Computed values

MACE-MPA-0 (machine-learned potential) predicts that Fe$_{2}$WMo$_{5}$S$_{8}$ (#1) has an E$_{f}$ of -0.49 eV atom⁻¹. r²SCAN+SOC predicts that InRh$_{2}$Ta$_{2}$ (001) (#139) (8.4-Å-thick slab) (remark: doubtful: it includes the strain energy of another functional's geometry) has a surface energy per unit area of 3.84 J/m2. rev-vdW-DF2 predicts that a 2D form of rhombohedral tungsten disulfide (3L) has a cleavage energy E$_{cl}$ of 0.40 J/m2. r²SCAN+SOC predicts that In$_{6}$Ag$_{2}$Au$_{5}$Sb$_{2}$ (#1) has a density of states N(E) averaged over approximately E$_{F}$ ± 0.4 eV of 0.303 states/eV per atom. hybrid DFT (HSE06) predicts that Nb substituting for Pb in galena (PbS) (Fm-3m) (1 in 16) has a calculated largest energy gap near the Fermi level of 0.479 eV, a calculated E$_{LUMO}$ − E$_{HOMO}$ of 0.074 eV, a cell spin magnetic moment of 2.999 μ_B and a largest local magnetic moment (spin contribution) of 2.068 μ_B. In experiments on undoped PbS (NaCl type, Fm-3m), the band gap is 0.42 eV. MACE-MPA-0 (machine-learned potential) gives the (100) surface of HfGeSe (P4/nmm) (7.4 Å film) a surface energy per unit area of 1.14 J/m2. r²SCAN+rVV10 gives Ag$_{\mathrm{Ru}}$ in Pt$_{3}$Ru$_{3}$MoTa (#187) (sublattice concentration 1/9) (remark: doubtful: it includes the strain energy of another functional's geometry) a substitutional energy of 1.16 eV. TM predicts that a film, in (10$\bar{1}$0) orientation, of AlGa$_{2}$Pd$_{2}$ (ca. 11 Å thick, in the ordered crystal's own setting) has a density of states N(E) averaged over approximately E$_{F}$ ± 0.2 eV of 0.397 states/eV per atom. mBJ predicts that SrBa$_{2}$Na$_{3}$AsSb$_{2}$ (#38) has a reciprocal of the direction-averaged inverse hole effective mass of 0.362 m0. DFT (r2SCAN) gives Ni$_{5}$Pt$_{4}$ (100) (#139) (3.9-Å-thick slab) an average distance from each atom to its closest neighbor of 2.413 Å, a separation of the film's two opposite outermost atomic planes of 2.612 Å and a shortest interatomic distance of 2.261 Å. HSE12s gives AlIr$_{3}$V$_{2}$ (#123) a density of states N(E) averaged over approximately E$_{F}$ ± 0.4 eV of 0.567 states/eV per atom. DFT (r2SCAN) gives H$_{\mathrm{i}}$ (q = 0) in Ir$_{3}$Ti$_{5}$ (#193) (calculated in a cell of 32 atoms) a density of states N(E) averaged over approximately E$_{F}$ ± 0.4 eV of 0.965 states/eV per atom. DFT-PBEsol gives Sc6IrAg5 (Cmmm) a density of states N(E) averaged over approximately E$_{F}$ ± 0.4 eV of 0.825 states/eV per atom, a G$_{H}$ of 34.45 GPa, an E$_{VRH}$ of 92.83 GPa, a Poisson's ratio (Voigt–Reuss–Hill average) of 0.347, a polycrystalline longitudinal sound velocity of 4.466 km s⁻¹ and a transverse wave speed c$_{T}$ in a polycrystalline solid of 2.160 km s⁻¹. PBEsol+DMFT predicts that PdCo$_{2}$ (10$\bar{1}$0) (#189) (7.8-Å-thick slab) has a max. long-lived d moment (PM state) of 1.744 μ_B, a largest equal-time local magnetic moment of any d shell of 1.940 μ_B and a quasiparticle mass enhancement factor m*/m$_{b}$ of 4.279. hybrid DFT (HSE06) predicts that ZnYGe (#194) has a density of states N(E) averaged over approximately E$_{F}$ ± 0.4 eV of 0.167 states/eV per atom. DFT-PBEsol gives a neutral Zn vacancy in Cd2HgZnS4 (P-4m2) (32-atom cell, from the pure elements) a defect formation enthalpy ΔH$_{f}$ of 3.90 eV.